We ran r²SCAN+rVV10 on K2SmHoTe4 (P2/m) and found that its electron effective mass m* is 0.51 m_0.